When an isolated slab with 8 metal-atom layers built from bulk ferroelectric Pca21 HfO2 in the (101) orientation (polarization along c, HF adsorbed on both sides, 1 per side per 36 Å² surface cell) is calculated with HSE06 on r²SCAN+rVV10 geometries (remark: not checked against measurements; includes the effect of the field from its faces' net charge), the surface excess energy per unit area relative to the parent crystal and gaseous HF at 0 K, averaged over both sides is 0.646 J/m^2, the relative energy (references: bulk monoclinic P21/c and free HF, 0 K) is 256.0 meV per cation and the total-energy change on adsorption per HF added to the pristine slab (negative if stabilizing) is -2.901 eV. We ran r²SCAN+rVV10//rev-vdW-DF2 on *CH3NH → *CH2NH + *H on the Si/Ti-terminated Ti5Si3(0001) facet (remark: not checked against measurements; run without spin, with rev-vdW-DF2's change with spin added; the program warned about an electronic state) and found that its Δ_rE for separately adsorbed species is -1.01 eV.